Simulation summary

Q: What does PBEsol ΔSCF on r2SCAN+rVV10 geometries give for a Si atom (in C6H15O3Si; bonded to 3 O, and to O of the surface) of reacted Si(OEt)4 (split into C6H15O3Si (on O and Zn) and C2H5O (on Zn)) on pristine surface of amorphous InGaZnO$_4$ (adsorbed at an areal density of 0.86/nm²) (remark: not checked against measurements; one small patch, and a learned potential made the glass; other products may be lower)?
A: The core-level Si 2p3/2 binding-energy shift (relative to Si bonded to 4 O in gaseous Si(OEt)4) is 0.63 eV.

Task: estimate the r2SCAN+rVV10 result for a surface Ga atom (bonded to 3 O, and to O of the adsorbate; 0.1 Å above the adsorbate-free surface's top heavy atom) beside reacted acetylacetone (enol) (split into C5H7O2 (on Ga) and H (on O)) on beta-Ga$_2$O$_3$ (010) (clean surface) (adsorbed at an areal density of 0.73/nm²) (remark: the surface is metastable, as it has a lower form; other products may be lower).
Answer: minimum Ga–O bond length 1.82 Å, longest Ga-O bond distance 1.93 Å and gallium–oxygen bond distance to the adsorbate 1.91 Å

Q: What does r2SCAN+rVV10 give for polar orthorhombic (Pca21) ZrO2 with Ba on 6.25% of the cation sites and compensating vacancies on 3.12% of the O sites (stress-free, one quasi-random Zr30Ba2O62 cell, lowest unconstrained path found for polarization reversal in 32 formula units)?
A: The V$_{TS}$ per cation is 34.21 Å³ and the theoretical E$_{gap}$ (at the transition state) is 4.2 eV.

Q: What does harmonic transition-state theory on r2SCAN+rVV10//rev-vdW-DF2 give for the surface reaction CH$_3$O(ads) → CH$_3$(ads) + O(ads) on C49-TiSi$_2$(021) with Si termination (lattice parameters a < c < b) (remark: the same calculation in rev-vdW-DF2 missed its lab check on barriers)?
A: The log10 of the forward rate constant in s⁻¹ at 200 °C is -4.5, the log10 of the forward rate constant in s⁻¹ at 300 °C is -1.5, the log10 of the forward rate constant in s⁻¹ at 400 °C is 0.7 and the log10 of the site-normalized backward rate constant in s⁻¹ at unit coverages, 300 °C is -12.2.

Q: What does hybrid DFT (HSE06) give for Heusler Cu$_2$HfAl (remark: not checked against measurements)?
A: The ballistic-limit conductance per cross-sectional area, current crossing the (001) plane is 0.584 ×10¹⁵ S/m², the ballistic-limit conductance per cross-sectional area, current crossing the (110) plane is 0.625 ×10¹⁵ S/m², the ballistic-limit conductance per cross-sectional area, current crossing the (111) plane is 0.666 ×10¹⁵ S/m² and the mean ballistic G/A, averaged over all planes is 0.629 ×10¹⁵ S/m².

Task: estimate the LC-ωPBE-D3(BJ)/SMD//B3LYP-D4 result for the reaction SiF$_3$(NHSiH$_3$) + H$_2$SO$_4$ → SiH$_3$(NH$_2$) + SiF$_3$(OS(O)$_2$(OH)) in water (undissociated species, c = 1 mol/L, pure H2O as implicit solvent only) (remark: checked against only a few measurements).
Answer: ΔG at 25 °C 22.8 kJ/mol

Task: estimate the HSE06 on r2SCAN+rVV10 geometries result for Pca2₁ Hf$_{0.5}$Zr$_{0.5}$O$_2$ with 6.25% Si on the cation sites (no applied stress, one quasirandom Hf$_{15}$Zr$_{15}$Si$_2$O$_{64}$ supercell, single-domain homogeneous reversal by way of the T phase (P4_2/nmc)) (remark: the tetragonal structure is distorted).
Answer: theoretical E$_{gap}$ (at the transition state) 5.8 eV

Q: What does r2SCAN on r2SCAN+rVV10 geometries give for the reaction Si-O + H2O → Si-OH + H-O of one molecule with one Si-O bond in organosilicate glass (SiCOH) with two methyl groups to three Si (modelled as Si27C18O45H54) (at one 1.64 Å bond picked for a low product, with the attacked Si bonded to 3 O and 1 C, and the leaving O to 2 Si at an angle of 140° to the bond) (remark: barely checked against measurements; the glass is a bond-switching model; probably about 0.2 eV too low, to judge by coupled cluster on molecules)?
A: The saddle-point energy (isolated molecule + pristine glass taken as zero) is 1.45 eV and the transition-state energy above the molecule's lowest state beside the bond is 1.69 eV.